Calculated properties

| formula | case | method | remark | stable charge with the Fermi level at the VBM of GaN [e] | stable charge with the Fermi level at the CBM of GaN [e] |
|---|---|---|---|---|---|
| H_i near the SiO₂/GaN(1-100) interface | 5.3 Å into GaN off interface 1, relaxed to 1 N bond(s) at charge +1 and to 3 Ga bond(s) at charge -1 | HISS | one site in one model; shallow levels aren't counted; its depth differs with its charge | 1 | -1 |